Simulation summary

formula  theory  remark  reaction energy without zero-point or thermal corrections [eV]  reaction free energy at 200 °C with each gas at 1 bar [eV]  reaction free energy at 300 °C with each gas at 1 bar [eV]  reaction free energy at 400 °C with each gas at 1 bar [eV]
reaction NiCp(NO)(g) + 11/2 O2(g) → Ni(s) + 5 CO2(g) + 3/2 H2(g) + NO(g) + H2O(g)  RPBE//rev-vdW-DF2  this method missed its lab check, putting depositions too far uphill  -21.37  -22.61  -22.84  -23.07
reaction Zn(C2H5)2(g) + 1/4 [CuCl]4(g) → Cu(s) + Zn(C2H5)Cl(g) + 1/2 C2H4(g) + 1/2 C2H6(g)  rev-vdW-DF2  this method missed its lab check, putting depositions too far uphill  -1.09  -1.54  -1.62  -1.71